Q: What does rev-vdW-DF2 give for NH3 adsorbed on Ru(0001) precovered with 1.9 (MeCp) per nm² (1.59 nm² cell)?
A: The shortest adsorbate-to-substrate N–Ru bond distance is 2.21 Å and the longest N-H bond length in the adsorbate is 1.03 Å.